- monoclinic AgFO4SZn [C2/c, No. 15]: SevenNet-l3i5 (machine-learned potential) shear modulus (Hill average) 14.77 GPa, Young's modulus (Hill average) 41.04 GPa, Poisson's ratio (Hill average) 0.390, longitudinal speed of sound in a polycrystal 4.184 km/s, transverse speed of sound in a polycrystal 1.780 km/s, elastic Debye temperature 255.8 K